compound; system; method; remark; result
atomic H adsorbed on Si-terminated TaSi2(10-12) precovered with 19.6 F per nm²; 1.53 nm² cell; rev-vdW-DF2; "the surface itself rearranges; the layer rearranges into a lower form than its reference; an adsorbed state may be short-lived; the layer has a lower arrangement that the search missed; may include a further rebuilding of the surface"; "shortest H–Si bond length between adsorbate and surface 1.68 Å; shortest H–Ta bond length between adsorbate and surface 1.84 Å"
H atom on the mixed Ni/Si-terminated NiSi(111) surface bearing 2.6 PF3/nm²; lateral cell area: 1.16 nm²; rev-vdW-DF2; -; shortest H–Si bond length between adsorbate and surface 1.51 Å